Simulation summary

## methyl-functionalized amorphous SiO2 (model of SiOCH) with 2.8 Si-CH3/nm² and 1.4 OH/nm², reaction OH* + PhSH → SPh* + H2O (PhSH = benzenethiol), 1.45 nm² supercell, gas pressure 10 Pa
transition-state theory on HSE06-D3(BJ)//r2SCAN+rVV10 results
remark: not checked against measurements; one patch of a glass that a learned potential made; the slab may have a lower form
Ea for desorption of the gaseous product (Arrhenius, 250 °C): 0.23 eV
log10 of the desorption rate constant of the gaseous product in s⁻¹ at 250 °C: 12.1

## bare Cu(111) slab, reaction [C2H5O]* + HfCp(NMe2)3 → NMe2* + [C2H5O]Hf(C5H5)(NMe2)2 (HfCp(NMe2)3 = (cyclopentadienyl)tris(dimethylamido)hafnium) at a full inhibitor layer of ethanol (bound by EtOH → C2H5O* + ½ H2; 4.7 per nm²), less one molecule per cell,, 1.48 nm² supercell, gas pressure 10 Pa
transition-state theory on rev-vdW-DF2//r2SCAN+rVV10 results
remark: not checked against measurements; with estimated vibrations
Ea for desorption of the gaseous product (Arrhenius, 250 °C): 0.75 eV
log10 of the desorption rate constant of the gaseous product in s⁻¹ at 250 °C: 11.3

## OH-terminated amorphous Al2O3 (7.2 OH nm⁻²), reaction O-H* + Ru(EtCp)2 → O-Ru(EtCp)* + EtCpH (Ru(EtCp)2 = bis(ethylcyclopentadienyl)ruthenium), 1.11 nm² supercell, gas pressure 10 Pa
transition-state theory on optB88-vdW//r2SCAN+rVV10 results
remark: not checked against measurements; one patch of a glass that a learned potential made; the slab has a lower form
Ea for desorption of the gaseous product (Arrhenius, 250 °C): 1.10 eV
log10 of the desorption rate constant of the gaseous product in s⁻¹ at 250 °C: 9.6

## OH-terminated amorphous HfO2 (6.7 OH nm⁻²), reaction [C6H6N]* + HfI4 → I* + [C6H6N]HfI3 at a full inhibitor layer of aniline (bound by aniline + OH* → C6H6N* + H2O; 4.2 per nm²), 1.19 nm² supercell, gas pressure 10 Pa
transition-state theory on r2SCAN+rVV10 results
remark: not checked against measurements; one patch of a glass that a learned potential made; with estimated vibrations
Ea for desorption of the gaseous product (Arrhenius, 250 °C): 0.81 eV
log10 of the prefactor of desorption of the gaseous product in s⁻¹ at 250 °C: 19.7
log10 of the desorption rate constant of the gaseous product in s⁻¹ at 250 °C: 11.9

## amorphous Si3N4 with 4.3 NH2 and 4.3 NH per nm², carrying the product of N-H* + Ru(C6H6)(chd) → N-Ru(C6H6)(chd·H)*, reaction Ru(C6H6)(chd·H)* + H2 → Ru(chd·H)(H2)* + C6H6 (with the co-reactant's H-H bond parted), 1.16 nm² supercell, gas pressure 10 Pa
transition-state theory on rev-vdW-DF2//r2SCAN+rVV10 results
remark: not checked against measurements; its edge-sharing tetrahedra may be unusually reactive; one patch of a glass that a learned potential made; the precursor's own reaction is doubtful; the slab has a lower form
Ea for desorption of the gaseous product (Arrhenius, 250 °C): 0.75 eV
log10 of the desorption rate constant of the gaseous product in s⁻¹ at 250 °C: 9.1

## OH-terminated amorphous TiO2 (4.1 OH nm⁻²), reaction [C6H5N]H* + Ru(EtCp)2 → [C6H5N]Ru(EtCp)* + EtCpH (Ru(EtCp)2 = bis(ethylcyclopentadienyl)ruthenium) at a full inhibitor layer of aniline (bound by aniline + OH* → C6H6N* + H2O; 2.7 per nm²), 1.46 nm² supercell, gas pressure 10 Pa
transition-state theory on rev-vdW-DF2//r2SCAN+rVV10 results
remark: not checked against measurements; one patch of a glass that a learned potential made; the separated products may be too high; with estimated vibrations
Ea for desorption of the gaseous product (Arrhenius, 250 °C): 0.70 eV
log10 of the desorption rate constant of the gaseous product in s⁻¹ at 250 °C: 11.6